Simulation summary

When cubic TaCoNiAl [No. 216] (1/1 SL) is calculated with WC, the DOS within ~0.4 eV of E$_{F}$ is 0.883 states/eV per atom.
We ran HSE06 on monoclinic ordered Hg$_{0.5}$Zn$_{0.5}$S [No. 8] and found that its calculated band gap is 1.57 eV.
We ran MACE-MPA-0 (machine-learned potential) on B27 titanium monosilicide and found that its average volume per atom is 14.7 A^3/atom.
When rock-salt manganous oxide is calculated with rMGGAC (remark: not the ground state), the total magnetic moment per atom is 2.50 μB per atom.
When monoclinic LaZrScSi [No. 12] (2/2 SL) is calculated with r2SCAN, the mean bond length at the Zr site for 10-fold coordination is 3.101 Å and the mean bond length at the Sc site for 10-fold coordination is 3.163 Å.
When orthorhombic BaPt$_{2}$Cu$_{2}$Au [No. 66] is calculated with PBEsol, the formation energy per atom is -0.32 eV atom⁻¹.
When Sc3BiS2 [Immm] is calculated with r2SCAN, the a-axis length is 3.850 Å, the unit-cell parameter b is 5.597 Å, the unit-cell edge length c is 11.64 Å, the theoretical density is 5.401 g/cc, the average distance from each atom to its closest neighbor is 2.642 Å and the mean bond length at the S site for 6-fold coordination is 2.701 Å.
When trigonal Hf$_{3}$Zr$_{3}$FeSe$_{2}$ [No. 157] (2/2 SL) is calculated with rVV10, the formation energy per atom is -0.56 eV atom⁻¹.
We ran MACE-MPA-0 (machine-learned potential) on CrFeIrPt [Pmm2] (2 + 2 superlattice) (remark: not the ground state) and found that its average volume per atom is 13.6 A^3/atom.
When Ba2Zn4Si3Ge [Amm2] is calculated with PBEsol, the theoretical density is 5.753 g/cc, the average distance from each atom to its closest neighbor is 2.676 Å, the a-axis length is 6.301 Å, the unit-cell parameter b is 6.290 Å, the unit-cell edge length c is 10.09 Å and the mean bond length at the Ba site for 16-fold coordination is 3.372 Å.
We ran BEEF-vdW on orthorhombic ZrPdPtSiGe [No. 21] (1/1 SL) and found that its reflectance at 589 nm is 50.89 %, its refractive index at 589 nm is 3.017, its imaginary part of the refractive index at 589 nm is 2.905, its refractive index at 193 nm is 1.787 and its imaginary part of the refractive index at 193 nm is 2.254.
We ran PBEsol on TaFe2Ni2Zn [P-4m2] (2 + 2 superlattice) and found that its compression modulus is 216 GPa.